According to DFT-r2SCAN, HoMn6Sn6 (space group P6/mmm) has an incompressibility of 65 GPa.

At the r2SCAN+U level, Cu6CoO8Cl (space group Fm-3m) shows an incompressibility of 163 GPa.

At the DFT-r2SCAN level, Ca2CuIn3 (space group Cm) shows an incompressibility of 50 GPa.

According to DFT-r2SCAN, NiTi4S8 (space group C2/m) has an incompressibility of 65 GPa.